ordered Hg0.5Zn0.5Cl2, ultrathin sheet, in the unit cell of HgZnBr4 by LAK → electron affinity (EA) 4.84 eV
delta-MoN (P63mc, No. 186), -0.75% biaxial strain parallel to (0001) by DFT-r2SCAN → N(E) within ~0.4 eV of EF 0.368 states/eV per atom, elastic strain energy 2.394 meV/atom, mean in-plane stress σ∥ (positive = tensile) -4.780 GPa
WCu (P4/nmm, No. 129), +1.6% biaxial strain parallel to (100) by DFT-PBEsol → lattice parameter c 5.583 angstrom, density 14.61 g/cm^3, nearest-neighbor distance averaged over all atoms 2.575 angstrom, shortest W–neighbor distance in the first coordination shell 2.627 angstrom, largest W–ligand distance in the first coordination shell 3.228 angstrom, strain perpendicular to the (100) plane -1.793 %
Na4FeB2O6 (Pnnm, No. 58) by PBE+U → volume 12.6 Å³ per atom
Be3MgO4 (Pm, No. 6) by DFT (LDA) → wavenumber of the lowest-lying optical phonon at the Brillouin zone centre (negative if imaginary) 213.4 cm⁻¹
Pb2ZrRuO6 (P4/mmm, No. 123) by DFT-r2SCAN → N(E) within ~0.2 eV of EF 0.233 states/eV per atom, spin polarization ratio near the Fermi energy -87.39 %, highest spin magnetic moment among all atomic sites 1.550 μB
ordered In0.5Ga1.5NAs (Pm, No. 6), -0.5% [010] uniaxial strain by WC → N(E) within ~0.2 eV of EF 0.120 states/eV per atom, elastic strain energy 0.137 meV/atom, uniaxial stress σ (positive in tension) -0.548 GPa
K2RuCl3Br3 (R3m), +3% biaxial strain in the (0001) plane by revPBE → N(E) within ~0.2 eV of EF 0.667 states/eV per atom, spin polarization ratio near the Fermi energy -99.99 %, highest spin magnetic moment among all atomic sites 1.446 μB
TiSe2, sheet, +2.4% biaxial strain in its plane by PW91 → N(E) within ~0.2 eV of EF 0.210 states/eV per atom, elastic strain energy 7.182 meV/atom, average in-plane stress σ2D (+ tensile, − compressive) 1.677 N/m
Ni5Mg4Ga (P4/m, No. 83) by PET-OMat-S (machine-learned potential) → bulk modulus B 96 GPa
Fe5Co4Ni (R-3m), +1.5% biaxial strain in the (0001) plane by DFT-PBEsol → strain perpendicular to the (0001) plane -0.816 %
HfNb3C2N2 (P-6m2) by DFT-PBE → volume 11.2 Å³ per atom
Pb2HfSnO6 (P4/mmm, No. 123), in the unit cell of Pb2TiSnO6 by r2SCAN+rVV10 → calculated Eg^dir 3.017 eV
ordered MnCl1.5Br1.5, ultrathin sheet by PET-OMat-S (machine-learned potential) (remark: without LO-TO splitting) → highest phonon wavenumber at q = 0 (without LO–TO splitting) 290 cm⁻¹
EuBi2O4I (P4/mmm) by DFT-PBE → highest spin magnetic moment among all atomic sites 6.017 μB
rocksalt PbTe, -1% biaxial strain parallel to (110) by MACE-MPA-0 (machine-learned potential) → elastic strain energy 1.566 meV/atom, mean in-plane stress σ∥ (positive = tensile) -0.718 GPa
Sn5Ge5Si2 (Cm, No. 8) by GFN1-xTB (tight binding) → wavenumber of the lowest-lying optical phonon at the Brillouin zone centre (negative if imaginary) 10.78 cm⁻¹
ordered InSe0.75S0.25 (Pm, No. 6) by DFT (LDA) → volume 27.2 Å³ per atom
ordered Hf0.5Ti0.5O2 (R-3m, No. 166) by WC → calculated energy gap 1.52 eV [experimental value: Hf0.5Ti0.5O2 (orthorhombic, Pbcn): optical gap 3.42 eV (film, annealed, indirect allowed transition, XPS Hf:Ti 0.38:0.62, optical absorption)]
Pd3Ni5 (Pm, No. 6), -2.4% biaxial strain parallel to (001) by DFT-PBEsol → N(E) within ~0.2 eV of EF 1.842 states/eV per atom, spin polarization ratio near the Fermi energy -76.52 %, highest spin magnetic moment among all atomic sites 0.782 μB, elastic strain energy 16.46 meV/atom, mean in-plane stress σ∥ (positive = tensile) -9.958 GPa
Ba2TiSnO6 (P4mm, No. 99), -0.5% biaxial strain parallel to (001) by DFT-PBE → lattice parameter along the a axis 5.744 angstrom, lattice parameter c 4.218 angstrom, density 6.411 g/cm^3, nearest-neighbor distance averaged over all atoms 2.151 angstrom, shortest Ti–neighbor distance in the first coordination shell 1.814 angstrom, largest Ti–ligand distance in the first coordination shell 1.989 angstrom
Li2Sb2O3Te3 (R3, No. 146) by DFT-PBEsol → volume 20.6 Å³ per atom
TiPN3 (Amm2, No. 38) by AM05 → volume 12.7 Å³ per atom
CuBr2 (C2/m, No. 12), -1.6% biaxial strain parallel to (001) by r2SCAN+D3(BJ) → N(E) within ~0.2 eV of EF 0.678 states/eV per atom, average Fermi velocity 3.433 10⁵ m/s, elastic strain energy 2.788 meV/atom, mean in-plane stress σ∥ (positive = tensile) -1.086 GPa
WTe2, ultrathin sheet, +1% equibiaxial in-plane strain by WC → elastic strain energy 2.754 meV/atom, average in-plane stress σ2D (+ tensile, − compressive) 1.104 N/m
B2 VRu by DFT-PBE (remark: doubtful) → average Fermi velocity 2.839 10⁵ m/s
PdNiGe2 (Pmn21), -2.4% uniaxial strain along [010] by PET-OMat-S (machine-learned potential) → volume 15.2 Å³ per atom
PtInGa (F-43m) by DFT-PBEsol → volume 19.6 Å³ per atom
ordered Ru2Ge0.5Si0.5 (P-6m2, No. 187) by PW91 → N(E) within ~0.2 eV of EF 1.308 states/eV per atom, spin polarization ratio near the Fermi energy -33.52 %, highest spin magnetic moment among all atomic sites 0.577 μB
ordered PbHf0.5Ti0.5O3 (Fm-3m, No. 225), -0.75% biaxial strain parallel to (001) by vdW-DF → calculated energy gap 2.49 eV
Rb3TiF7 (P4/mbm, No. 127), uniaxial strain ∥ [100]: -1.5%, transverse dimensions constant by PET-OMAD-S (machine-learned potential) → elastic strain energy 0.395 meV/atom, uniaxial stress σ (positive in tension) -0.494 GPa
KNaSeO4 (P-3m1) by mBJ → calculated Eg^dir 6.567 eV